Simulation summary

| Compound | Symmetry | Functional | Result | experiment |
|---|---|---|---|---|
| Pt2Te | Cmcm | r²SCAN+D4 | calculated energy band gap 0.0 eV | - |
| KCoPt2O6 | P-31m | r²SCAN+U | modulus of rigidity 33 GPa; elastic modulus (E) 86 GPa | - |
| Ti3VRu | R3m | r2SCAN | mass per unit volume 6.40 g/cm³; decomposition energy ΔEd (compound minus competing phases) 3 meV/atom; cohesive energy (E_coh) 5.35 eV per atom; Fermi-level density of states 0.72 per eV per atom | - |
| AsSe | P21/c | r²SCAN+rVV10 | modulus of rigidity 8 GPa; elastic modulus (E) 22 GPa | AsSe (amorphous): Young's modulus = 12.96 GPa |